hydroxylated α-cristobalite SiO2(101) (single silanols, 4.9 OH/nm²), band of the O-H stretch of OH bonded to Ta (3 modes per cell) at the reacting site before the step Ta-O-H* + HfCl4 → Ta-O-HfCl3* + HCl (earlier: TaCl5 binds at O-H and loses Cl as HCl, then H2O replaces the grafted group's Cl with OH, releasing HCl (four times)), 1.6 nm² cell; r2SCAN+rVV10 (remark: such values missed their lab check in r2SCAN+rVV10); harmonic frequency ω of the band's lowest-frequency mode 3796 1/cm; maximum harmonic wavenumber among the band's modes 3836 1/cm; ν̃_harm (E ⊥ surface) 3824 1/cm; band position (harmonic, electric vector parallel to the surface) 3819 1/cm